First-principles data

1. cubic LaSn3(100)/tetragonal ZrSiSe(001), lattice match 2: r2SCAN+rVV10 ideal work of separation (W_sep) 0.913 J/m², minimum distance across the interface d_min 2.87 Å, contact potential difference Φ(LaSn3) − Φ(ZrSiSe) -1.46 eV